monoclinic zirconia (No. 14), interstitial zirconium, charge 0; r2SCAN (remark: such values missed their lab check); initial-state O 1s binding-energy shift from the perfect crystal (one atom 2.1 Å from the defect's centre): 0.33 eV; initial-state O 1s binding-energy shift from the perfect crystal (one atom 2.2 Å from the defect's centre, the lower in value of 2 sorts there): 0.18 eV; initial-state O 1s binding-energy shift from the perfect crystal (one atom 2.2 Å from the defect's centre, the higher in value of 2 sorts there): 0.34 eV; initial-state O 1s binding-energy shift from the perfect crystal (one atom 2.3 Å from the defect's centre, the lower in value of 2 sorts there): -0.07 eV; initial-state O 1s binding-energy shift from the perfect crystal (one atom 2.3 Å from the defect's centre, the higher in value of 2 sorts there): 0.34 eV; initial-state O 1s binding-energy shift from the perfect crystal (one atom 2.4 Å from the defect's centre, the lower in value of 2 sorts there): 0.25 eV
splitting of chemisorbed CH3C into adsorbed CH2C and a hydrogen adatom on Si-terminated C54-type TiSi2(111); optB88-vdW//rev-vdW-DF2 (remark: the same calculation in rev-vdW-DF2 missed its lab check); activation barrier from the adsorbed reactant: 0.65 eV